Calculations on Ag<sub>6</sub>SnSb (P-6m2) with r2SCAN+rVV10 (remark: doubtful) yield a ΔH<sub>mix</sub> relative to Ag<sub>3</sub>Sn (P63/mmc) and Ag<sub>3</sub>Sb (P63/mmc) of -0.122 meV per atom.